Simulation summary

DFT (LDA) gives Mo4AlPt3 in Amm2 a calculated E_gap of 0.00 eV.
DFT-r2SCAN predicts that TiHf5S6 in P-62m, no. 189 (under biaxial strain of -1% in the (0001) plane) has a calculated E_gap of 0.00 eV.
GW (G₀W₀@HSE06) predicts that CsBrF2 in Pnnm, no. 58 (under biaxial strain of +0.5% in the (010) plane) has a calculated E_gap of 8.10 eV.
DFT-HSE06 gives CdAs2 in Pna21 a calculated E_gap of 1.60 eV. As measured, CdAs2 (I4122) has a band gap of 1.0 eV (approximate value, crystalline).